| compound | symmetry | case | method | remark | result |
|---|---|---|---|---|---|
| H-terminated Si(100)-(2×1) (one H per dimer atom) | - | band of the rock of CH2 bonded to C and N (mixed with the rock of CH3 bonded to C; 3 modes per cell) at the reacting site after the step Si-H* + Hf(NEtMe)4 → Si-Hf(NEtMe)3* + HNEtMe, cell area 1.2 nm² | r2SCAN+rVV10 | the product may have lower forms | harmonic band position averaged over modes with intensities as weights 792 cm-1; harmonic frequency with H replaced by D 587 cm-1 |
| alpha-quartz O2Si | - | (V_Si + F_O) complex, charge +1, C1 symmetry, local vibrational mode: the highest of 2 found about its light atoms, an asymmetric O-O-Si stretch, in a phonon gap | r2SCAN | its lab check passed, but had no case like this; further local modes may be missing | ω_harm 970 cm-1; harmonic mode frequency ω (72-site supercell, Brillouin zone sampled at one point) 916 cm-1; harmonic frequency ω with the defect oxygen atom labeled as ¹⁸O instead of ¹⁶O 949 cm-1 |
| (0001)-oriented β-Si3N4 with 6.0 NH2 and 6.0 NH surface species per nm² | - | band of the antisymmetric Si-N stretch of NH bonded to two Si (one mode per cell) at the reacting site after the step N-H* + SiMe2(NMe2)2 → N-SiMe2(NMe2)* + HNMe2, cell area 1.5 nm² | PBEsol | such values missed their lab check in r2SCAN+rVV10; the product may have lower forms | harmonic vibrational wavenumber ν̃ 960 cm-1 |
| clean Si0.5Ge0.5(001)-2×1 | - | band of the symmetric Si-Cl stretch of Cl bonded to Si (mixed with the Si-Si stretch of SiH bonded to two Cl and Si; one mode per cell) at the reacting site after the step SiH2Cl2(g) → SiHCl2* + H* (at the two atoms of one dimer (bare Si and bare Si)), cell area 2.5 nm² | r2SCAN+rVV10 | the product may have lower forms | harmonic vibrational wavenumber ν̃ 534 cm-1 |
| monoclinic HfO2 | P21/c | (Sr_Hf + C_O) complex, charge +4, at a 3-fold site of O, C1 symmetry, local vibrational mode: the 3rd highest of 4, mostly of atoms other than the defect's C | RPBE at r2SCAN's lattice | its lab check passed, but had no case like this | ω_harm 1060 cm-1 |
| hydroxylated (0001) surface of α-Al2O3 at a bridging OH coverage of 15.3 nm⁻² | - | band of the O-H stretch of OH bonded to two Al (the lower in wavenumber of 2 such; 2 modes per cell) at the reacting site before the step O-H* + Hf(MeCp)2Me(OMe) → O-Hf(MeCp)2(OMe)* + CH4, cell area 1.4 nm² | PBEsol | such values missed their lab check in r2SCAN+rVV10 | harmonic band position averaged over modes with intensities as weights 3675 cm-1 |